adsorbate cyclo[C(CH<sub>2</sub>CH<sub>3</sub>)(SiH<sub>3</sub>)CHCHCHCH] on a CoSi<sub>2</sub>(110) slab with Co and Si both in the terminating layer
functional: optB88-vdW//rev-vdW-DF2
remark: the same calculation in rev-vdW-DF2 missed its lab check
adsorption energy (negative if bound): -1.40 eV
formation energy (against CH4(g), SiH4(g) and H2(g)): 5.79 eV

butanal adsorbed on TiN(111), with a full layer of O in the places of the next N, coverage 1.08 per nm², intact
functional: vdW-DF2
remark: not checked against measurements; an idealized termination; a bond of the surface opens
adsorption energy (negative if bound): -1.39 eV

AlMe2Cl adsorbed on amorphous SiO2 with 2.1 OSiMe3 and 2.1 OH per nm², coverage 0.69 per nm², intact
functional: HSE06-D3//r²SCAN+rVV10
remark: not checked against measurements; distant slab atoms move, so it may depend on the cell's size; one small patch, and a learned potential made the glass; counts from the monomer, though the vapour can be largely dimers; the surface is metastable, as it has a lower form
adsorption energy (negative if bound): -1.40 eV

tBuCOOH adsorbed on bare RuO2(110), coverage 0.85 per nm², intact
functional: vdW-DF2
remark: the same calculation in r2SCAN+rVV10 missed its lab check; at best metastable, as a reacted form is lower in r2SCAN+rVV10
adsorption energy (negative if bound): -0.65 eV

adsorption system of O<sub>2</sub> on hydroxylated HfO<sub>2</sub>(001) (monoclinic phase), 7.6 bridging OH nm^-2, coverage 0.95 per nm², intact
functional: RPBE-D3//r²SCAN+rVV10
remark: not checked against measurements
adsorption energy (negative if bound): -0.10 eV

adsorption system of H<sub>2</sub>O on hydroxylated ZrO<sub>2</sub>(001) (monoclinic phase), 7.5 bridging OH nm^-2, coverage 0.93 per nm², intact
functional: HSE06-D3//r²SCAN+rVV10
remark: not checked against measurements
adsorption energy (negative if bound): -0.82 eV

MoOCl3 adsorbed on Mo(110) precovered with 5.3 Cl per nm², 1.12 nm² cell
functional: rev-vdW-DF2
remark: this method missed its lab check on clean surfaces; the layer rearranges into a higher form than its reference, and a lower one may exist; it may split as it lands
adsorption energy (negative if bound): -3.84 eV

C<sub>2</sub>H<sub>4</sub>/hydroxylated anatase TiO<sub>2</sub>(001), terminal OH density 4.7 nm⁻², coverage 0.78 per nm², intact
functional: ωB97M-V//r²SCAN+rVV10
remark: not checked against measurements; the real surface's reconstruction is left out
adsorption energy (negative if bound): -0.36 eV

H<sub>2</sub>* on the Si-terminated RhSi(011) surface (MnP structure type, axes b < a < c)
functional: RPBE//rev-vdW-DF2
remark: the same calculation in rev-vdW-DF2 missed its lab check
adsorption energy (negative if bound): 0.01 eV

AlMe3 adsorbed on bare Ge(100), with buckled dimers (p(2×2)), coverage 0.78 per nm², intact
functional: RPA+rSE@PBEsol//r²SCAN+rVV10
remark: not checked against measurements; counts from the monomer, though the vapour can be largely dimers; at best metastable, as a reacted form is lower in r2SCAN+rVV10
adsorption energy (negative if bound): -0.66 eV

YCp3 adsorbed on hydroxylated α-Al2O3(0001), with 15.3 bridging OH per nm², coverage 0.73 per nm², intact
functional: r²SCAN+rVV10
remark: not checked against measurements
adsorption energy (negative if bound): -0.93 eV

SiH3(NMe2) adsorbed on bare β-Ga2O3(010), coverage 0.73 per nm², intact
functional: ωB97M-V//r²SCAN+rVV10
remark: not checked against measurements; the surface is metastable, as it has a lower form; at best metastable, as a reacted form is lower in r2SCAN+rVV10
adsorption energy (negative if bound): -2.53 eV

AlMe2Cl adsorbed on bare Ir(111), coverage 0.98 per nm², intact
functional: RPA@PBEsol//r²SCAN+rVV10
remark: not checked against measurements; partly dissociated, with a bond stretched by over 18%; counts from the monomer, though the vapour can be largely dimers
adsorption energy (negative if bound): -1.88 eV

N<sub>2</sub> adsorbate on a clean Cu<sub>2</sub>O(111) substrate, coverage 0.81 per nm², intact
functional: ωB97M-V//r²SCAN+rVV10
remark: distant slab atoms move, so it may depend on the cell's size; the surface is metastable, as it has a lower form
adsorption energy (negative if bound): -0.59 eV

SiF4 adsorbed on Si-terminated PtSi(011) (axes b < a < c)
functional: optB88-vdW//rev-vdW-DF2
remark: the same calculation in rev-vdW-DF2 missed its lab check
adsorption energy (negative if bound): -0.30 eV
formation energy (against HF(g), SiH4(g) and H2(g)): -5.66 eV

HCl on Si(100)-(2×1) where every dimer carries one NH<sub>2</sub> on one atom and one H on the other, the NH<sub>2</sub> always on the same side of the row, coverage 0.85 per nm², intact
functional: RPA+rSE@PBEsol//r²SCAN+rVV10
remark: not checked against measurements; at best metastable, as a reacted form is lower in r2SCAN+rVV10
adsorption energy (negative if bound): -0.22 eV

HfCp(NMe2)3 adsorbed on amorphous Si2N2O with 1.7 NH2, 3.4 OH and 3.4 NH per nm², coverage 0.85 per nm², intact
functional: r²SCAN+rVV10
remark: not checked against measurements; one small patch, and a learned potential made the glass; the surface is metastable, as it has a lower form
adsorption energy (negative if bound): -0.98 eV

CH<sub>2</sub>NH adspecies on the Si termination of Mo<sub>3</sub>Si(110)
functional: r²SCAN+rVV10//rev-vdW-DF2
remark: the same calculation in rev-vdW-DF2 missed its lab check
adsorption energy (negative if bound): -1.78 eV
formation energy (against CH4(g), NH3(g) and H2(g)): 0.91 eV

HCl/MoSi<sub>2</sub>(110) (tetragonal phase, Mo/Si-terminated)
functional: rev-vdW-DF2
remark: this method missed its lab check; some starts fell apart, so it may be short-lived
adsorption energy (negative if bound): -0.51 eV

SiCl<sub>4</sub> on an unpassivated Si<sub>0.5</sub>Ge<sub>0.5</sub>(100) film surface, buckled dimers, primitive (2×2) reconstruction, coverage 0.82 per nm², intact
functional: rev-vdW-DF2//r²SCAN+rVV10
remark: the same calculation in r2SCAN+rVV10 missed its lab check; one random arrangement of the alloy; at best metastable, as a reacted form is lower in r2SCAN+rVV10
adsorption energy (negative if bound): -0.43 eV

SiH4 adsorbed on θ-TaN(0001), with a full layer of NH in the places of the next N, coverage 1.12 per nm², intact
functional: rev-vdW-DF2
remark: not checked against measurements; an idealized termination
adsorption energy (negative if bound): -0.20 eV

SiCl<sub>4</sub> adspecies on the Si termination of NbSi<sub>2</sub>(10-12)
functional: RPBE//rev-vdW-DF2
remark: the same calculation in rev-vdW-DF2 missed its lab check
adsorption energy (negative if bound): 0.22 eV
formation energy (against HCl(g), SiH4(g) and H2(g)): -2.53 eV

CH<sub>4</sub> on the (110) surface of tungsten
functional: RPBE//rev-vdW-DF2
remark: the same calculation in rev-vdW-DF2 missed its lab check
adsorption energy (negative if bound): 0.07 eV

CH<sub>3</sub>NCH<sub>2</sub> adspecies on the Si termination of NiSi<sub>2</sub>(111)
functional: RPBE//rev-vdW-DF2
remark: the same calculation in rev-vdW-DF2 missed its lab check
adsorption energy (negative if bound): -0.59 eV
formation energy (against CH4(g), NH3(g) and H2(g)): 2.73 eV

HCl adsorbed on (111)-oriented, Ni/Si-terminated NiSi after prior adsorption of 10.4 O atoms per nm², 1.16 nm² cell
functional: optB88-vdW//rev-vdW-DF2
remark: the same calculation in rev-vdW-DF2 missed its lab check on clean surfaces; the surface itself rearranges; the layer rearranges into a lower form than its reference; the layer has a lower arrangement that the search missed; the search may have missed a lower arrangement of the layer; may include a further rebuilding of the surface
adsorption energy (negative if bound): -0.34 eV

RuOF on N/Ru(0001) at an N precoverage of 5.9 atoms/nm², 1.02 nm² cell
functional: optB88-vdW//rev-vdW-DF2
remark: the same calculation in rev-vdW-DF2 missed its lab check on clean surfaces
adsorption energy (negative if bound): -3.87 eV
change in adsorption energy from the clean surface (positive if weaker): 1.03 eV

CH3C(O)NCH2 adsorbed on Rh(111)
functional: r²SCAN+rVV10//rev-vdW-DF2
remark: the same calculation in rev-vdW-DF2 missed its lab check; the slab's lower magnetic state isn't used
adsorption energy (negative if bound): -2.86 eV
formation energy (against CH4(g), NH3(g), H2O(g) and H2(g)): 2.72 eV

EtOH adsorbed on a free monolayer of h-BN, coverage 0.74 per nm², intact
functional: ωB97M-V//r²SCAN+rVV10
remark: not checked against measurements
adsorption energy (negative if bound): -0.30 eV

atomic Cl adsorbed on bare β-Mo2N(001), coverage 0.69 per nm²
functional: vdW-DF2
remark: the same calculation in r2SCAN+rVV10 missed its lab check; the surface is metastable, as it has a lower form; a bond of the surface opens
adsorption energy (negative if bound): -4.00 eV
adsorption energy (against half a free Cl2 molecule): -2.86 eV

BuPO3H2 adsorbed on bare Cu(111), coverage 0.67 per nm², intact
functional: rev-vdW-DF2
remark: the same calculation in r2SCAN+rVV10 missed its lab check
adsorption energy (negative if bound): -1.05 eV

CH2 adsorbed on bare NiAl(110), coverage 1.08 per nm², intact
functional: vdW-DF2
remark: the same calculation in r2SCAN+rVV10 missed its lab check
adsorption energy (negative if bound): -3.10 eV

SiBr3CH3 adsorbed on Si-terminated tetragonal WSi2(112)
functional: optB88-vdW//rev-vdW-DF2
remark: the same calculation in rev-vdW-DF2 missed its lab check
adsorption energy (negative if bound): -0.64 eV
formation energy (against CH4(g), SiH4(g), HBr(g) and H2(g)): -2.96 eV